Within r2SCAN, Zn2PdBaSi (space group I4mm, no. 107) (shear strain of +1.5% between the [110] and [001] directions) is found to have a lowest optical phonon at the zone centre (negative if imaginary) of 78.65 cm⁻¹.
orthorhombic GeS (shear strain of +3% between the [010] and [100] directions) was studied in r2SCAN+rVV10, where its lowest optical phonon at the zone centre (negative if imaginary) equals 43.55 cm⁻¹.
AlPS2Se2 (space group C2, no. 5) was studied in r2SCAN+D3(BJ), where its lowest optical phonon at the zone centre (negative if imaginary) equals 68.62 cm⁻¹, its mean electronic relative permittivity equals 5.452 and its long-wavelength refractive index (mean over directions) equals 2.335.
Ti2Mg3 (space group R-3m, no. 166) was studied in PBEsol, where its lowest optical phonon at the zone centre (negative if imaginary) equals 68.85 cm⁻¹.
CaIr2SiPb (space group I4mm, no. 107) was studied in r2SCAN, where its lowest optical phonon at the zone centre (negative if imaginary) equals 95.19 cm⁻¹.
ordered Hf0.2Zr0.8Se2 (space group P-3m1, no. 164) was studied in r2SCAN+rVV10, where its lowest optical phonon at the zone centre (negative if imaginary) equals 13.65 cm⁻¹.
PtRb2Se2 (space group Immm, no. 71) (biaxially strained by +2.4% in the (100) plane) was studied in r2SCAN, where its lowest optical phonon at the zone centre (negative if imaginary) equals 48.12 cm⁻¹, its mean electronic relative permittivity equals 5.231 and its long-wavelength refractive index (mean over directions) equals 2.287.
Mo2TiS3Se3 (space group R3) (on the lattice of Zr2TiS3Se3) was studied in r2SCAN+rVV10, where its lowest optical phonon at the zone centre (negative if imaginary) equals -40.83 cm⁻¹.
Within rigid-ion Morse (force field), Sr3SiO5 (space group P-43m, no. 215) is found to have a lowest optical phonon at the zone centre (negative if imaginary) of 77.35 cm⁻¹.
CuAuCo (space group P3m1, no. 156) (biaxially strained by +3% in the (11-20) plane) was studied in MACE-MPA-0 (machine-learned potential), where its lowest optical phonon at the zone centre (negative if imaginary) equals 56.00 cm⁻¹.
Within PET-OMat-S (machine-learned potential), WMoTi6Ge4 (space group C2/m, no. 12) is found to have a lowest optical phonon at the zone centre (negative if imaginary) of 94.50 cm⁻¹.
MoNbVP3 (space group R3, no. 146) (biaxially strained by -0.8% in the (0001) plane) was studied in SevenNet-0 (machine-learned potential), where its lowest optical phonon at the zone centre (negative if imaginary) equals 109.3 cm⁻¹.